According to DFT (r2SCAN), a dilute Al solute in Ta3B2 (space group P4/mbm) has a solution enthalpy ΔH$_{sol}$ of aluminum of 0.66 eV, an enthalpy of solution of Al at saturation of 1.22 eV and a volume change per Al solute atom of -3.1 Å3. According to DFT (r2SCAN), a dilute Al solute in Nb2C (space group P-3m1) has a solution enthalpy ΔH$_{sol}$ of aluminum of 1.06 eV, an enthalpy of solution of Al at saturation of 1.73 eV and a volume change per Al solute atom of -2.4 Å3. At the DFT (r2SCAN) level, an isolated Al solute atom in tantalum gallium nitride Ta$_{2}$GaN (space group P6$_{3}$/mmc) shows a solution enthalpy ΔH$_{sol}$ of aluminum of -0.27 eV, an enthalpy of solution of Al at saturation of 0.82 eV and a volume change per Al solute atom of 0.2 Å3.